First-principles data

* BiLaMgBaO5 (Imm2, #44): TPSS (remark: doubtful: it includes the strain energy of another functional's geometry) formation energy per atom -2.52 eV per atom
* Al2AuBaGe(100) slab (I4mm, #107), 11.1 Å film: HSE06 work function φ 3.36 eV
* AlGa5P2Sb4 (P1, #1), P_Sb^× (next to 4 Ga), 24-atom cell, from the pure elements: PBEsol formation energy E_f -0.34 eV
* Pt2TiS2Se4 (P-3m1, #164), Se_S^×, 36-atom cell, from the pure elements: rVV10 formation energy E_f 0.39 eV
* ZnPd3O6 (Cmmm, #65), V_Pd^× (4-fold site), 40-atom cell, from the pure elements: r2SCAN formation energy E_f 3.93 eV
* SnNiZr4 (P4/mcc, #124), Pb_Sn, 1 in 4: LDA (remark: doubtful: it includes the strain energy of another functional's geometry) substitution energy E_sub 0.83 eV
* ZnAg4Ca5 (P4/mmm, #123): MACE-MPA-0 (machine-learned potential) formation energy per atom -0.32 eV per atom
* Co2IrTi3 (P-3m1, #164): SevenNet-0 (machine-learned potential) elastic constant C44 11.02 GPa, polycrystalline Poisson's ratio ν (Hill average) 0.450, isotropic aggregate VP 4.641 km s⁻¹, S-wave velocity of the polycrystalline material 1.404 km s⁻¹, Debye temperature from elastic constants 197.8 K
* BiGaO3 (Pcca), Al substituting for Ga, 12.5% Al: HSE06 cell length a 5.429 Å, lattice parameter b 5.113 Å, c lattice constant 10.04 Å, doped-site bond distance d_avg, averaged over the 4 nearest neighbours 1.787 Å, atomic volume change ΔΩ/Ω0 -0.577 %
* Au2PtMg3 (P4/mmm, #123): r2SCAN cell length a 3.189 Å, c lattice constant 9.914 Å, mass density 10.90 g/cc, avg. NN distance rNN 2.779 Å, shortest interatomic distance 2.730 Å
* Pd3Pt(11-20) slab (P-6m2, #187), 5.5 Å film: PBEsol density of states N(E) averaged over approximately EF ± 0.2 eV 1.943 states/eV per atom
* RhIrLaSb2 (P4/nmm, #129): vdW-DF-cx density of states N(E) averaged over approximately EF ± 0.2 eV 0.762 states/eV per atom
* Sr2Pd4Ge3Si (P-4m2), neutral Ge vacancy (5-fold site), 30-atom cell: r2SCAN average outward displacement of the defect's nearest neighbors 0.138 Å, maximum atomic displacement in the host lattice 0.442 Å
* CaLiAs, (001)-oriented film, about 8 Å thick: PBEsol+D3 EA 1.94 eV
* Mg6TeSe5 (C2/m, #12): LAK (remark: doubtful) average electron effective mass 0.29 m₀
* kesterite-type ZnCu2GeTe4, Br_Te, 1 in 16: HSE06 (remark: doubtful: it includes the strain energy of another functional's geometry) substitution energy E_sub 0.52 eV
* ZrCoNiZn (F-43m), (110) surface, 6.3 Å film: HSE06 density of states N(E) averaged over approximately EF ± 0.2 eV 0.480 states/eV per atom
* BiAgSb2Te4 (I4/mmm, #139): MACE-MPA-0 (machine-learned potential) volume per atom 31.2 Å^3/atom
* GaLa2Sb4 (P-4m2, #115), V_La^×, 28-atom cell: r2SCAN density of states N(E) averaged over approximately EF ± 0.4 eV 0.239 states/eV per atom
* Pd2Pt3(110) slab (I4/mmm, #139), 7.8 Å film: N12 density of states N(E) averaged over approximately EF ± 0.2 eV 1.804 states/eV per atom
* SnNiSb (Pmn21, #31): PBEsol (remark: without LO-TO splitting) maximum zone-center phonon frequency (no LO-TO splitting) 245 1/cm
* Y2O2BrI (P4mm, #99), 2D sheet, 2 layers: HSE06+D3 average electron effective mass 5.52 m₀
* Al2NbTi (I-4m2, #119), Hg_Al (site 1 of 2), 1 in 18: PBEsol density of states N(E) averaged over approximately EF ± 0.4 eV 0.654 states/eV per atom
* Zn3Cd2S2Se3(11-20) slab (R3m, #160), 8.0 Å film: PBEsol EA 4.06 eV
* CuScBaSe3 (Cmcm, #63): r2SCAN cell length a 4.061 Å, lattice parameter b 13.93 Å, c lattice constant 10.25 Å
* Ga3CoSc3Ge2 (P31m, #157), Cu_Ge, 1 in 6: r2SCAN density of states N(E) averaged over approximately EF ± 0.4 eV 0.309 states/eV per atom
* Fe2Ti4As3, (010)-oriented film, about 11 Å thick ({10-10} on the underlying hexagonal axes), with Nb for the outermost Ti: r2SCAN net magnetic moment μ 0.44 μB per atom
* Os2W3Cr3S8 (P1, #1): MACE-MPA-0 (machine-learned potential) formation energy per atom -0.27 eV per atom
* CsNa2Bi (P-3m1), (0001) surface, 11.4 Å film: r2SCAN E_vac − E_VBM 1.42 eV
* ZnCa(110) slab (Pm-3m, #221), 10.2 Å film: PBEsol specific surface energy 0.73 J/m^2
* HgSn2PbTe4 (P2/m, #10), In_Sn (site 2 of 2), 25% In: PBEsol density of states N(E) averaged over approximately EF ± 0.4 eV 0.390 states/eV per atom
* Sc3GeTe2(001) slab (Fddd, #70), 12.0 Å film: HSE06 (remark: doubtful: it includes the strain energy of another functional's geometry) specific surface energy 1.40 J/m^2